{"compound": "KNa4Cl5", "space_group": "I4/m", "method": "r2SCAN+rVV10", "net spin moment [μB/atom]": 0.00}
{"compound": "LiIn2AlF6", "space_group": "Fm-3m", "method": "r2SCAN", "net spin moment [μB/atom]": 0.00}
{"compound": "BiGeSBr3", "space_group": "P3m1", "method": "r2SCAN+D4", "net spin moment [μB/atom]": 0.00}
{"compound": "Ga7Ge2Sb9H2", "space_group": "Amm2", "method": "r2SCAN", "net spin moment [μB/atom]": 0.00}